When BaTlBi (P3m1) is calculated with r2SCAN+rVV10, the electron density-of-states effective mass is 1.3 m0, the Nc at 300 K is 3.5e+19 cm^-3, the E_CB2 − E_CB1 is 0.60 eV, the mh is 0.36 m0, the hole DOS mass mdh is 1.7 m0 and the 300 K effective density of valence-band states NV is 5.3e+19 cm^-3.
When Ga3Rh2Mg (Cmmm) is calculated with r²SCAN, the (ρλ)_max (worst transport axis) is 15.0 ×10⁻¹⁶ Ω m².
When NaHgF4 (C2/m) is calculated with r²SCAN, the volume is 14.1 Å3/atom.
When In5AgPd2Ca2 (P4/mbm) is calculated with r²SCAN, the ħω_p (intraband, unscreened) is 4.94 eV, the lowest bare plasma energy over all polarisations is 4.53 eV, the lowest plasmon energy is 11.36 eV, the Q_LSP (−ε′/ε″) at 633 nm is 0.92, the αs (opaque sample) is 26 % and the T_vis of a 10 nm film is 30 %.
We ran r²SCAN on Ni6Ca3SiB2 (R-3m) and found that its modulus of rigidity is 59.2 GPa, its E is 152 GPa, its negative ratio of transverse to axial strain is 0.28, its crystal density is 5.41 g/cc, its modulus of hydrostatic compression is 115 GPa and its AU is 0.13.
We ran r²SCAN on Sn2Pd4LaSr (P-6m2) and found that its elastic modulus c11 is 141 GPa, its elastic modulus c12 is 66.1 GPa, its elastic modulus c13 is 37.5 GPa, its elastic modulus c33 is 69.7 GPa and its elastic modulus c44 is 22.0 GPa.
We ran r2SCAN+U on GaFeTeO6 (P-31c) and found that its computed energy band gap is 2.40 eV.
We ran r²SCAN on ZnCuSe2 (R3m) and found that its per-atom electron population of the occupied Cu(3d) states is 9.6, its band center ε_3d − EF of occupied Cu states is -2.32 eV, its per-atom electron population of the occupied Zn(3d) states is 10, its band center ε_3d − EF of occupied Zn states is -6.57 eV, its per-atom electron population of the occupied Se(4p) states is 4.9 and its band center ε_4p − EF of occupied Se states is -2.80 eV.
We ran r2SCAN+rVV10 on Dy2KCl7 (P21/c) and found that its bulk modulus B0 is 21 GPa.
We ran HSE on CaVP2O8 (C2/m) and found that its maximum absolute site-projected moment within V spheres is 0.79 μ_B.
When RuTa8Ti2 (C2/m) is calculated with r²SCAN, the N(EF) with SOC is 1.18 per eV per atom and the E_coh with spin-orbit coupling is 6.95 eV atom⁻¹.
When ZnAgAsS3 (Cc) is calculated with r²SCAN, the E(VB) − E(VB−1) is 0.04 eV.